## NaHg2GaS4 (#1)
DFT (r2SCAN) results
hole mass (harmonic mean over directions): 0.493 m_e

## KGaSiS4 (I-4)
DFT (r2SCAN) results
hole mass (harmonic mean over directions): 1.754 m_e
shear modulus (Hill average): 16.34 GPa
Young's modulus (Hill average): 41.16 GPa
elastic constant C11: 60.35 GPa
elastic constant C12: 17.27 GPa